* hydroxylated (101) face of α-cristobalite SiO2 with 4.9 OH nm⁻² present as single silanols, band of the bend of OH bonded to Hf and O (the higher in wavenumber of 2 such; one mode per cell) at the reacting site after the step O-HfCl3* + H2O2 → O-HfCl2(OOH)* + HCl (earlier: HfCl4 binds at O-H and loses Cl as HCl), 1.6 nm² per periodic cell: DFT-PBEsol (remark: not checked against measurements; the product may have lower forms) IR intensity per cell with the field normal to the surface 6.1 km/mol